When Cl2I4SnZr (P-1) is calculated with DFT-LDA, the cell volume per atom is 32.1 Å3/atom.

When MgO (Fm-3m) is calculated with DD-r2SCANH, the theoretical band gap is 8.50 eV. Experiment gives it a band gap of 7.8 eV (rock-salt, approximate).

When Al2InIr2NiTi3 (Amm2) is calculated with HSE, the DOS within ~0.2 eV of EF is 0.105 states/eV per atom.

We ran GGA-PBEsol on AlBiO3 (Cm) and found that its cell volume per atom is 11.7 Å3/atom.

When O4PtSn (P2/m) is calculated with r²SCAN, the lattice parameter along the a axis is 4.627 Å, the unit cell dimension b is 3.206 Å, the c is 4.676 Å, the theoretical density is 9.046 g/cm3, the mean nearest-neighbour (NN) spacing is 2.015 Å and the angle β between the conventional lattice vectors a and c is 90.48 degrees.

When Cd2SnS2Te (P3m1) is calculated with GGA-PBEsol, the wavenumber of the lowest-lying optical phonon at the Brillouin zone centre (negative if imaginary) is 58.25 cm^-1.

We ran r²SCAN on AlInO6SnSr (R3) (biaxial ε∥ = -1%, (11-20) plane) and found that its lattice parameter along the a axis is 5.279 Å, its c is 17.54 Å, its theoretical density is 5.188 g/cm3, its mean nearest-neighbour (NN) spacing is 2.026 Å, its distance from indium to the closest atom in its first coordination shell is 2.089 Å and its d_max from In to its first coordination shell is 2.290 Å.

When Ga3O14Si2TaZn3 (P321) is calculated with GGA-PBEsol, the effective mass of electrons is 0.33 m₀.

When CHfW (P31m) is calculated with GGA-PBEsol, the electrical resistivity at 300 K is 68.2 uOhm cm.

We ran SevenNet-0 (machine-learned potential) on AlCdN3Si (P21) (biaxial ε∥ = -1.5%, (100) plane) and found that its ΔE vs. the undeformed cell is 5.377 meV atom⁻¹ and its mean in-plane stress σ∥ (positive = tensile) is -4.971 GPa.

We ran MS0 on Nb3Mo2Ru (P4/mmm) (on the lattice of V3Mo2Ru) and found that its DOS within ~0.2 eV of EF is 0.530 states/eV per atom.

When CoF6Sr (R-3m) ([1-100] axis strained uniaxially by +1.5%) is calculated with r²SCAN, the maximum atom-resolved spin moment is 3.471 Bohr magnetons, the ΔE vs. the undeformed cell is 0.484 meV atom⁻¹ and the uniaxial tensile stress (negative in compression) is 0.747 GPa.

We ran MS1 on Nb2Si2Ta (P4/mbm) and found that its E_f is -0.56 eV/atom.

We ran r²SCAN on defect chalcopyrite Al2CdSe4 (I-4) (same cell size and shape as MgAl2Se4) (remark: without LO-TO splitting) and found that its highest phonon wavenumber at q = 0 (without LO–TO splitting) is 380 cm^-1.

We ran r²SCAN on ordered NaAgBr1.5I0.5 (C2) and found that its average distance between Ag and its 4 nearest neighbours is 2.748 Å and its average distance between Na and its 4 nearest neighbours is 2.887 Å.

When CuO (P42/mmc) is calculated with GGA-PBEsol, the electrical resistivity at 300 K is 32.8 uOhm cm.